hydrogenated amorphous silicon carbonitride (SiCN:H) with 21% H (modelled as Si46N32C26H28), one N2 molecule, at one cell's lowest site, centred 2.36 Å from the nearest atom of the undisturbed glass, closest contact N to H 2.20 Å, at rest; r2SCAN+rVV10 (remark: the glass is a bond-switching model; for the intact gas, which may also react with the glass); guest harm. vib. freq. (highest, glass fixed) 2490 cm-1; 2nd highest harmonic frequency of the guest (host atoms fixed) 150 cm-1; harmonic vibrational frequency of the guest's 3rd highest mode with the glass atoms frozen 120 cm-1; ω_harm of the guest (4th highest mode, fixed host) 90 cm-1; ω_harm of the guest (5th highest mode, fixed host) 70 cm-1; ω_harm of the guest (6th highest mode, fixed host) 60 cm-1